## zinc-blende-type AlN alloyed with B and Lu at cation fractions of 8.33% and 8.33%, respectively, stress-free, one quasi-random Al40B4Lu4N48 cell
DFT (LDA) results
remark: not checked against measurements
total energy relative to the wurtzite structure: 43.7 meV per formula unit

## bare cubic TaN(100), distorted, MoF6 adsorbed, 1.54 nm² cell
r2SCAN+rVV10 results
remark: a structure isn't fully relaxed; the ideal slab's distortion is peculiar to this cell
difference in cell dipole moment, after minus before adsorption (positive if its positive end points outward): -1.21 e Å
adsorbate-induced work function shift: 1.45 eV
ΔE_ZPE of adsorption: 0.03 eV
ΔS_ads^harm at 250 °C, 1 bar: -200 J/(mol K)

## monoclinic zirconia, N_O defect, charge 0, spin 1/2, on the O site with 3 Zr at a mean 2.09 Å, about C1 symmetry, nucleus: Zr with 6 O at 2.04 to 2.27 Å and 1 N at 2.20 Å, 2.2 Å from the atom with the most spin
r2SCAN on HSE06 geometries results
remark: this charge is never the stable one; the isotropic part is numerically unsure by about 3 MHz; the isotropic part lacks core polarization; in a test radical the isotropic part was over 25% off the all-electron value
⁹¹Zr isotropic hyperfine coupling constant: 10.9 MHz

## hexagonal cobalt (Co) (space group P63/mmc, hexagonal), under a constant hydrostatic tension of 2 GPa, in tension along [2-1-10], other stresses relaxed, stress and strain counted from the hydrostatic state
DFT-PBEsol results
enthalpy per atom at 10% tensile strain relative to zero strain: 58.4 meV per atom

## gas-phase electron–NbF2Cl2 collision process yielding the NbFCl2⁺ fragment ion, a neutral F atom and 2 free electrons
r2SCAN-D4//ωB97X-D3(BJ) results
remark: not checked against measurements
thermochemical threshold Eth(0 K): 13.73 eV

## dried amorphous SiO2, with strained, exposed Si and 1.4 free OH per nm², (tert-butyl)phosphine adsorbed, 1.45 nm² cell
transition-state theory on r2SCAN+rVV10 results
remark: not checked against measurements; one patch of a glass that a learned potential made; the slab has a lower form
Arrhenius Ea for molecular desorption at 250 °C: 1.14 eV
log10 of the prefactor of molecular desorption in s⁻¹ at 250 °C: 17.4
decadic logarithm of the molecular desorption rate constant in s⁻¹ at 150 °C: 3.9
decadic logarithm of the molecular desorption rate constant in s⁻¹ at 250 °C: 6.5
decadic logarithm of the molecular desorption rate constant in s⁻¹ at 350 °C: 8.2
decadic logarithm of the molecular desorption rate constant in s⁻¹ at 450 °C: 9.4

## GaF3(01-12) plus one GaF3 unit, reaction Ga* + F* + Al(CH3)3(g) → Ga(CH3)* + AlF(CH3)2(g) at the added Ga atom (originally bonded to 6 F), 2.01 nm² cell
HSE06-D3(BJ)//r2SCAN+rVV10 results
remark: not checked against measurements
ΔE_rxn for the ligand-uptake step: -1.64 eV

## amorphous indium gallium zinc oxide with an atomic ratio of In:Ga:Zn = 2:1:2, O atom (bonded to 1 In and 3 Zn; 3.02 Å from the defect) at interstitial H (charge -1; as H on metal; nearest metals Zn at 1.6 Å, In at 2.0 Å, Zn at 2.8 Å, Zn at 3.5 Å and Zn at 3.6 Å)
LAK on r2SCAN geometries results
remark: such values missed their lab check; a learned potential made the glass; usually not the lowest form at this charge
¹⁷O quadrupole coupling constant (C_Q): 1.24 MHz